palladium at a Σ = 19 (331)[1-10] symmetrical tilt boundary in an fcc copper bicrystal, solute at its minimum-energy site, area per solute 1.11 nm² by r²SCAN → shortest Pd-Cu distance from the solute 2.57 Å, Bader charge of the Pd solute -0.39 e, Voronoi volume of the Pd solute 12.7 Å³
ferroelectric orthorhombic HfO2, complex formed by hafnium-site scandium and hafnium-site silicon, charge -2, spin 1/2, about C1 symmetry, nucleus: O with 1 Si at 1.70 Å and 2 Hf at 2.09 to 2.24 Å, 1.7 Å from the atom with the most spin by r2SCAN on HSE06 geometries (remark: the electron may be partly the host's own; in a test radical the isotropic part was over 25% off the all-electron value) → isotropic ¹⁷O hyperfine coupling a -38.8 MHz, axial ¹⁷O hyperfine coupling b (A∥ = a + 2b) -6.31 MHz
α-cristobalite SiO2(101) surface with 4.9 single silanols/nm², etch step (*CH2)2(*O)SiF + H(g) → (*CH2)2SiF• + *OH (H• breaking the Si-O back bond, from the O side; CH2 in place of two of the site's O neighbours), computational cell spanning 1.63 nm² in the surface plane by transition-state theory on HSE06-D3(BJ)//r2SCAN+rVV10 (remark: this method missed its lab check on barriers; a lower path may exist; semilocal DFT tends to lower or remove radicals' barriers) → log10 of the rate of crossing the barrier in s⁻¹ (from the gas at 1 Torr, per free site, 25 °C) -25.6, log10 of the rate of crossing the barrier in s⁻¹ (from the gas at 1 Torr, per free site, 250 °C) -12.3, log10 of the rate of crossing the barrier in s⁻¹ (from the gas at 1 Torr, per free site, 600 °C) -5.3
2H-AlN, aluminum-site osmium, total magnetic moment 2 μB for q = +3 and 1 μB for q = +2 by HISS (remark: such barriers missed their lab check, and real ones can be far lower) → classical capture barrier from the configuration-coordinate curves (hole capture at charge +2) 0.00 eV, Marcus capture barrier (hole capture at charge +2) 0.00 eV
wurtzite ZnO (space group P63mc), complex formed by zinc-site aluminum and zinc-site lithium, charge 0, Cs symmetry, local vibrational mode: the 9th highest of 10, in a phonon gap by r²SCAN → angle of the motion from the c axis (for the defect's Al) 88 degrees
4H-SiC (space group P63mc), carbon-site cobalt, 4H polytype, Co displaced from the quasi-cubic C site into a vacancy-interstitial-like configuration, q = -1 by r2SCAN + T-matrix (remark: not checked against measurements; the defect's scattering is probably a little low; a charged defect's resonance can depend on the cell's size) → lowest resonant phonon-scattering frequency (sharp or broad, from the scattering phase shifts) 5.3 THz
amorphous In-Ga-Zn-O (In:Ga:Zn = 5:1:3), H atom (neighbours Zn at 1.63 Å (which has 3 O), Zn at 1.73 Å (3 O); nearest O at 2.48 and 2.64 Å) at an O vacancy holding one H (charge +1; as H on metal; the missing O was bonded to 2 In and 2 Zn; nearest metals Zn at 1.9 Å, Zn at 2.0 Å, In at 2.2 Å, In at 2.4 Å and Ga at 3.3 Å) by r²SCAN (remark: such values missed their lab check, which had only other elements; a learned potential made the glass) → quadrupole coupling C_Q of ²H 0.062 MHz, field-gradient asymmetry η 0.40
Hf0.5Zr0.5O2:Sr (Pca2₁, 3.12% cation-site substitution, 1.56% of O sites vacant for charge balance), on a (111) polar-phase template at -1% epitaxial strain, in its own energetically favored orientation, one Zr16Hf15SrO63 quasirandom configuration by r2SCAN+rVV10 (remark: not checked against measurements) → shortest edge of the pseudocubic cell 5.030 Å, middle edge of the pseudocubic cell 5.069 Å, longest edge of the pseudocubic cell 5.238 Å